Simulation summary

MACE-MPA-0 (machine-learned potential) run on tetragonal FeIr4Zn in P4/mmm, No. 123 (remark: not the ground state) finished: ΔHf = -0.04 eV per atom
HISS run on Rb2MnI6 in Fm-3m, (111) surface, 12.8 Å film finished: maximum spin magnetic moment on a single atom = 4.166 μB
HSE run on (101) tetragonal Ta8Mo surface in I4/mmm, No. 139, 12.3 Å thick film (remark: doubtful: it includes the strain energy of another functional's geometry) finished: surface energy = 2.88 J/m^2
HSE run on rhombohedral niobium(III) oxide (Nb2O3) in R-3, No. 148, (0001) surface, 9.6 Å thick film finished: surface energy = 1.73 J/m^2
HSE run on orthorhombic Cu2HgGeS2Te2 in Fmm2, No. 42 (remark: doubtful) finished: calculated energy band gap = 0.48 eV
r²SCAN run on tetragonal Ag2HgSiS4 in I-42m, No. 121 finished: a = 5.571 Å, c-axis length = 11.54 Å, density = 5.308 g/cm^3, average nearest-neighbor distance ⟨dNN⟩ = 2.296 Å, mean nearest-neighbour (NN) distance of silver for a coordination number of 4 = 2.541 Å
r2SCAN+rVV10 run on TlNiGaF6 in P312, (11-20) surface, 5.2 Å film finished: maximum spin magnetic moment on a single atom = 1.715 μB
SevenNet-l3i5 (machine-learned potential) run on cubic Mn2CoGe in F-43m, No. 216, germanium-site silicon, sublattice concentration 1/8 finished: energy of substitution = -0.84 eV
r2SCAN+rVV10 run on Hf2TaNi in P4/mmm, (110) surface, 6.6 Å film finished: work function Φ = 4.21 eV
GGA-PBEsol run on monoclinic platinum triiodide (PtI3) in C2/c, No. 15 finished: V/N = 32.3 Å³/atom
MACE-MPA-0 (machine-learned potential) run on cubic Zr2MoRh in Fm-3m, No. 225, neutral molybdenum on the rhodium site, 32-atom cell, μi = μi(pure element) finished: ΔEf = 1.88 eV
PET-OMat-S (machine-learned potential) run on cubic CrAsTe in P2_13, No. 198 finished: longitudinal wave velocity of the polycrystalline aggregate = 4.436 km/s, transverse wave speed cT in a polycrystalline solid = 2.566 km/s, Debye temperature (elastic) = 303.5 K
r²SCAN run on tetragonal Si11C in P-4m2, No. 115, neutral silicon vacancy defect (site 5 of 6), 48-site supercell finished: average outward breathing displacement of the defect's nearest neighbours = -0.075 Å, maximum host-atom displacement = 0.080 Å
HSE run on Mg3Pd, (11-20) film, about 12 Å thick, with gold in place of the outermost magnesium (remark: doubtful) finished: average DOS within approximately ±0.2 eV of the Fermi level = 0.307 states/eV per atom
HSE run on ilmenite lithium niobate, oxygen-site phosphorus, sublattice concentration 1/24 finished: calculated E_gap (HOMO-LUMO) = 1.947 eV, net μ_spin per cell = 1 μB, maximum spin magnetic moment on a single atom = 0.448 μB
PBEsol+D3 run on tetragonal K3SeO4F in I4/mcm, No. 140, fluorine-site bromine, sublattice concentration 1/4 (remark: doubtful: the cell isn't fully relaxed) finished: calculated maximum gap around the Fermi energy = 3.315 eV, calculated E_gap (HOMO-LUMO) = 3.315 eV